Simulation summary

At the RPBE at r2SCAN's lattice level, P on O's site in InGaZnO4 (P2/m) (Ga and Zn ordered in rows, charge -1, Cs symmetry) (remark: the structure may be metastable in r2SCAN) shows a P-Zn bond distance at the defect site of 2.156 Å.